Calculated properties

At the r2SCAN meta-GGA level, Ti2AlC MAX phase (space group P63/mmc) shows a mean on site force constant (Ti) of 258 N/m, a mean on site force constant (Al) of 87 N/m and a mean on site force constant (C) of 271 N/m.

At the r2SCAN+rVV10 level, GaSiTe (space group R-3m, no. 166) (for T = 300 K) shows a cubic forces at classical thermal displacements percent of harmonic of 16, a four phonon percent of heat carrying phonons scattering of 16 and a tunnelling percent of conductivity of 0.00.

According to r2SCAN + SOC, calcium bismuth oxide (CaBi$_{2}$O$_{6}$) (space group P4$_{2}$/mnm, no. 136) (remark: The undoped crystal's own electrons and holes change the coefficient by 10 μV/K or more up to 10¹⁹ per cm³ at 300 K, up to 10²⁰ at 600 K and up to 10²¹ at 900 K, and the second set's often at heavier doping and lower temperature too. Those values, of which some even have their sign reversed, hang on the gap, and on giving electrons and holes the same relaxation time. r2SCAN usually makes a gap too narrow. HSE06 gives these bands a gap of 0.99 eV) has a undoped conductivity over relaxation time (a, 300 K) of 0.17 ×10¹⁸ per Ω m s, a undoped conductivity over relaxation time (a, 600 K) of 1.3 ×10¹⁸ per Ω m s, a undoped conductivity over relaxation time (a, 900 K) of 3.2 ×10¹⁸ per Ω m s, a undoped conductivity over relaxation time (c, 300 K) of 0.17 ×10¹⁸ per Ω m s, a undoped conductivity over relaxation time (c, 600 K) of 1.4 ×10¹⁸ per Ω m s and a undoped conductivity over relaxation time (c, 900 K) of 3.4 ×10¹⁸ per Ω m s.

According to r2SCAN+rVV10, C$_{8}$H$_{12}$MnN$_{2}$O$_{4}$S (space group Pmc2$_{1}$, no. 26) (remark: without LO-TO splitting) has a highest zone-center phonon of 3505 cm⁻¹.

According to r2SCAN meta-GGA, the Pd-Al compound PdAl$_{2}$ (space group Fm-3m, no. 225) has a rms displacement along one axis at 0 K (Pd) of 0.038 Å and a rms displacement along one axis at 0 K (Al) of 0.054 Å.

According to r2SCAN meta-GGA, lithium osmium fluoride (LiOsF$_{6}$) (space group R-3, no. 148) (for T = 300 K) has a cubic forces at classical thermal displacements percent of harmonic of 18, a four phonon percent of heat carrying phonons scattering of 19 and a tunnelling percent of conductivity of 14.

According to HSE06 + SOC, p-type transport in Te$_{4}$O$_{9}$ (space group R-3, no. 148) has a Seebeck coefficient at 300 K (doping 1e+18 per cm³) of 693 μV/K, a Seebeck coefficient at 300 K (doping 1e+19 per cm³) of 495 μV/K, a Seebeck coefficient at 300 K (doping 1e+20 per cm³) of 297 μV/K and a Seebeck coefficient at 300 K (doping 1e+21 per cm³) of 111 μV/K.

According to HSE06 + SOC, negative charge carriers (e⁻) in spinel Zr$_{3}$N$_{4}$ has a Seebeck coefficient at 900 K (doping 1e+18 per cm³) of -571 μV/K, a Seebeck coefficient at 900 K (doping 1e+19 per cm³) of -374 μV/K and a Seebeck coefficient at 900 K (doping 1e+20 per cm³) of -188 μV/K.